DFT results

Task: estimate the HSE06 hybrid DFT result for a (11-20) film of MnCuGa (about 8 Å thick).
Answer: electronic density of states near the Fermi level (within about 0.2 eV) 0.306 states/eV per atom, spin polarization P close to the Fermi level -28.31 % and maximum local spin moment 4.195 μB